Simulation summary

Task: estimate the transition-state theory on ωB97M-V//r²SCAN+rVV10 result for the reaction WF5* + H2 → WHF4* + HF on amorphous SiO2 with 4.1 OH per nm², carrying the product of O-H* + WF6 → O-WF5* + HF (1.45 nm² cell, gas at 10 Pa) (remark: not checked against measurements; one patch of a glass that a learned potential made; the reference surface relaxed to a lower form; the slab has a lower form).
Answer: Arrhenius Ea of the reaction from the adsorbed state at 250 °C 1.73 eV, log k (base 10, k in s⁻¹) for the surface reaction from the adsorbed state at 250 °C -6.9, log10 of the back-reaction rate constant in s⁻¹ at 250 °C 7.4 and log10 of the reaction probability at 250 °C -19.7